With HSE06, we obtain for the point defect Se_F (next to 1 Hf and 1 Li) in Li2CaHfF8 [I-4, #82] (sublattice concentration 1/32) a lattice constant a of 5.197 Å, a lattice constant c of 10.59 Å, a mean distance from the doped site to its 2 nearest neighbours of 2.487 Å and a change in volume per atom of 3.678 %.

Calculations on Hf3NiC [Cmcm, #63] with r2SCAN yield a lattice constant a of 3.282 Å, a lattice constant b of 11.13 Å, a lattice constant c of 8.775 Å, a density of 12.56 g/cm³, a mean distance to the nearest neighbour of 2.348 Å and a mean distance from C to its 6 nearest neighbours of 2.285 Å.

Calculations on Ag substituting for Cu in TiNb3Co7Cu [R3m] (1 in 4) with r2SCAN yield a lattice constant a of 4.742 Å, a lattice constant c of 23.21 Å, a mean distance from the doped site to its 6 nearest neighbours of 2.456 Å and a change in volume per atom of 1.127 %.

Calculations on the point defect Cd_Sb in famatinite Cu3SbS4 [I-42m, #121] (sublattice concentration 1/4) with r2SCAN yield a lattice constant a of 5.354 Å, a lattice constant c of 10.77 Å, a mean distance from the doped site to its 4 nearest neighbours of 2.496 Å and a change in volume per atom of -0.369 %.

With PBEsol, we obtain for SnGe13 [Imm2] a lattice constant a of 4.059 Å, a lattice constant b of 28.42 Å and a lattice constant c of 5.737 Å.

Calculations on the point defect Bi_Nb in Cs2NbBr2I4 [I4/mmm, #139] (sublattice concentration 1/4) with r2SCAN yield a lattice constant a of 8.295 Å, a lattice constant c of 11.21 Å, a mean distance from the doped site to its 6 nearest neighbours of 3.012 Å and a change in volume per atom of 2.721 %.

With r2SCAN, we obtain for SrLa3Ti4O12 [Pmm2] a lattice constant a of 5.553 Å, a lattice constant b of 7.823 Å and a lattice constant c of 5.595 Å.

With r2SCAN, we obtain for Sb substituting for Pb (5-fold site) in Cs3NaPb4 [P21/m] (1 in 16) a lattice constant a of 7.409 Å, a lattice constant b of 11.03 Å, a lattice constant c of 9.528 Å, a mean distance from the doped site to its 5 nearest neighbours of 3.328 Å and a change in volume per atom of -1.123 %.

Calculations on the point defect Po_Te in Cu2ZrSSeTe [P-1, #2] (sublattice concentration 1/4) with r2SCAN yield a lattice constant a of 3.960 Å, a lattice constant b of 7.336 Å, a lattice constant c of 9.972 Å, a mean distance from the doped site to its 3 nearest neighbours of 2.717 Å and a change in volume per atom of 1.505 %.

With r2SCAN, we obtain for Cu substituting for Zn in ZnGeO3 [Pnma] (1 in 8) a lattice constant a of 5.084 Å, a lattice constant b of 7.273 Å, a lattice constant c of 5.014 Å, a mean distance from the doped site to its 4 nearest neighbours of 2.010 Å and a change in volume per atom of 0.082 %.

With r2SCAN, we obtain for Au5Cu4Al [P4/mmm, #123] a lattice constant a of 3.193 Å and a lattice constant c of 14.50 Å.

With r2SCAN, we obtain for As substituting for Ge in InGeO3 [P-31m] (1 in 6) a lattice constant a of 5.351 Å, a lattice constant c of 6.059 Å, a mean distance from the doped site to its 3 nearest neighbours of 1.761 Å and a change in volume per atom of 2.538 %.

Calculations on Sr3In4Ga2 [C2/m, #12] with r2SCAN yield a lattice constant a of 11.72 Å, a lattice constant b of 4.874 Å, a lattice constant c of 9.437 Å, a density of 5.532 g/cm³, a mean distance to the nearest neighbour of 2.971 Å and a β of the conventional cell of 106.3 °.

Calculations on Ti3Ta2Ru4Co [P4mm, #99] with r2SCAN yield a lattice constant a of 3.056 Å and a lattice constant c of 15.66 Å.

With r2SCAN, we obtain for the point defect Si_P (3-fold site) in In3B2P2As3 [Cm, #8] (sublattice concentration 1/6) a lattice constant a of 20.76 Å, a lattice constant b of 3.743 Å, a lattice constant c of 5.457 Å, a mean distance from the doped site to its 3 nearest neighbours of 2.151 Å and a change in volume per atom of -0.485 %.

With r2SCAN, we obtain for Y2Se3 (yttrium sesquiselenide) [C2/m, #12] a lattice constant a of 7.102 Å, a lattice constant b of 12.29 Å and a lattice constant c of 7.037 Å.